r2SCAN ΔSCF gives F on Te's site in zinc-blende CdTe (F-43m) (charge +1, atom: Te with 4 Cd at 2.76 to 2.87 Å, 5.4 Å from the defect) (remark: such values missed their lab check, which had only other elements) a core-level Te 3d binding-energy shift (relative to the perfect crystal) of 0.37 eV, an initial-state part of the Te 3d shift (relative to the perfect crystal) of 0.37 eV and a final-state (screening) part of the Te 3d shift (relative to the perfect crystal) of 0.00 eV.